Compound; System; Functional; Highest occupied orbital energy (0.2 Å apart) [eV]; Highest occupied orbital energy (0.25 Å apart) [eV]; Highest occupied orbital energy (0.3 Å apart) [eV]; Highest occupied orbital energy (0.35 Å apart) [eV]; Highest occupied orbital energy (0.4 Å apart) [eV]; Highest occupied orbital energy (0.45 Å apart) [eV]
pair of neutral Mg and Cs atoms in vacuum; lowest electronic state found; scalar-relativistic r²SCAN; -2.37; -2.18; -2.20; -2.19; -1.84; -2.57